DFT results

r2SCAN+U+rVV10 run on Mn3In2F8 (C2/m) finished: isochoric specific heat at 298 K = 0.535 J/(g K)
r²SCAN run on Lu₃AlO₆ (Cmc2₁) finished: isochoric specific heat at 298 K = 0.293 J/(g K)
r2SCAN+rVV10 run on C8H16Au2N8Zn (C2/m) finished: isochoric specific heat at 298 K = 0.571 J/(g K)
r²SCAN run on YCuS2 (P3m1) finished: isochoric specific heat at 298 K = 0.425 J/(g K)